[r2SCAN meta-GGA] PtPdRhFe [I-4m2]: density of electronic states at ε_F = 0.53 per eV per atom
[r2SCAN meta-GGA] IrMg [Pm-3m]: density of electronic states at ε_F = 0.75 per eV per atom
[r2SCAN meta-GGA] Ag2ZrSc [P4mm]: density of electronic states at ε_F = 0.82 per eV per atom
[r2SCAN meta-GGA] LaScPt2Sn2 [P-3m1]: density of electronic states at ε_F = 0.31 per eV per atom
[r2SCAN meta-GGA] BiPd12Ca3 [P4/mmm]: density of electronic states at ε_F = 0.58 per eV per atom
[r2SCAN meta-GGA] Au2RuY3 [P4/mmm]: density of electronic states at ε_F = 0.56 per eV per atom
[r2SCAN meta-GGA] AlGa2Rh3 [P4/mmm]: density of electronic states at ε_F = 0.28 per eV per atom
[r²SCAN+rVV10] tetragonal cobalt(II) selenide: density of electronic states at ε_F = 0.73 per eV per atom
[r²SCAN+rVV10] LiBaUTe3 [Cmcm]: density of electronic states at ε_F = 0.038 per eV per atom
[r2SCAN meta-GGA] Pt4Mg4Y3 [Immm]: density of electronic states at ε_F = 0.46 per eV per atom
[r2SCAN meta-GGA] Mn2ErSi2 [I4/mmm]: density of electronic states at ε_F = 0.37 per eV per atom
[r2SCAN meta-GGA] dhcp Pd [P63/mmc]: density of electronic states at ε_F = 1.31 per eV per atom
[r2SCAN meta-GGA] InMg3Sc4 [R-3m]: density of electronic states at ε_F = 0.96 per eV per atom
[r2SCAN meta-GGA] Sn2Ir2Ca2B [C2/m]: density of electronic states at ε_F = 0.31 per eV per atom
[r2SCAN meta-GGA] Al9Ni2Sr [P6/mmm]: density of electronic states at ε_F = 0.30 per eV per atom
[r2SCAN meta-GGA] Ta5Si3N [P63/mcm]: density of electronic states at ε_F = 0.33 per eV per atom
[r2SCAN meta-GGA] RuNi4Cr [C2/m]: density of electronic states at ε_F = 1.11 per eV per atom
[r2SCAN meta-GGA] Ti12CoAl3 [P4/mmm]: density of electronic states at ε_F = 1.02 per eV per atom
[r2SCAN meta-GGA] zirconium nickel tin [P6_3mc]: density of electronic states at ε_F = 0.17 per eV per atom
[r2SCAN meta-GGA] CuAu3Ge [P21/m]: density of electronic states at ε_F = 0.26 per eV per atom
[r2SCAN meta-GGA] AlZnCr4C2 [P-6m2]: density of electronic states at ε_F = 0.49 per eV per atom
[r2SCAN meta-GGA] Pt6MnHf [P4/mmm]: density of electronic states at ε_F = 0.68 per eV per atom
[r2SCAN meta-GGA] Zn4Ni2Ca3 [C2/m]: density of electronic states at ε_F = 0.59 per eV per atom
[r2SCAN meta-GGA] AlGaZnAg3 [P2_1/m]: density of electronic states at ε_F = 0.27 per eV per atom
[r2SCAN meta-GGA] CuFeSe4 [P2/m]: density of electronic states at ε_F = 0.34 per eV per atom
[r²SCAN+rVV10] Y2La2S3 [C2/m]: density of electronic states at ε_F = 0.54 per eV per atom
[r2SCAN meta-GGA] SnCdSc [Cmmm]: density of electronic states at ε_F = 0.43 per eV per atom
[r2SCAN meta-GGA] ScMg6Ag [P-6m2]: density of electronic states at ε_F = 0.47 per eV per atom
[r2SCAN meta-GGA] Sn2Ni3Ba [P6_3/mmc]: density of electronic states at ε_F = 0.62 per eV per atom
[r²SCAN+rVV10] In4AsSe3 [I4/mmm]: density of electronic states at ε_F = 0.33 per eV per atom
[r2SCAN meta-GGA] InPtMg5 [P4/mmm]: density of electronic states at ε_F = 0.33 per eV per atom
[r2SCAN meta-GGA] IrNbSr [P4/nmm]: density of electronic states at ε_F = 0.70 per eV per atom